First-principles data

compound  symmetry  system  method  result
rhombohedral Fe7Ga3  R-3m, No. 166  (11-20)-oriented surface, slab: large  DFT (r2SCAN)  r²SCAN ΔE_ads(H) -0.73 eV; energy of adsorption of CH3 (r²SCAN meta-GGA) 0.30 eV; atomic hydrogen adsorption energy minus CH3 adsorption energy from the r²SCAN meta-GGA -1.03 eV
orthorhombic Pd3P  Pnma, No. 62  (021)-oriented surface  DFT (r2SCAN)  surface energy per unit area 1.32 J/m²
tetragonal CuCd2GaSe4  I-42m, No. 121  neutral Cd vacancy, Cd-rich conditions  DFT (r2SCAN)  formation energy E_f 2.13 eV
Cu2ZnSiTe2S2  C2  -  DFT (r2SCAN)  cell volume per atom 21.9 Å3/atom